DFT results

Compound  Symmetry  Case  Method  Average DOS within approximately ±0.2 eV of the Fermi level [states/eV per atom]
AsCoNi(10-10)  P-62m  20.8 Å film  AM05  0.894